α-AlF3(01-12) at its sixfold site, reaction Al(PMe3)* + 3 F* → Al vacancy + AlF3(PMe3)(g) at a top Al atom (originally bonded to 6 F), 1.92 nm² cell; ωB97M-V//r²SCAN+rVV10 (remark: not checked against measurements; a state may be metastable); desorption energy (E_des) of the etch product 5.72 eV